Calculated properties

formula  space group  system  theory  remark  ¹⁸⁹Os hyperfine anisotropy (A∥ − A_iso)/2 [MHz]
rutile GeO2  P4_2/mnm  Os substituting for Ge, charge 0, spin 1, about D2h symmetry, nucleus: Os with 6 O at 1.95 to 1.97 Å, part of the defect and with the most spin  r2SCAN on HSE06 geometries  transition-metal guests' couplings missed their lab check; the orbital term is left out, and may be large; the isotropic part lacks core polarization; in a test radical the isotropic part was over 25% off the all-electron value  38.5